Calculated properties

revPBE run on Ga10Sb7PAs2 (Pm) (remark: doubtful: it includes the strain energy of another functional's geometry) finished: ΔH_mix relative to Ga5P4As (R3m) and Ga5Sb4As (R3m) = 16.52 meV per atom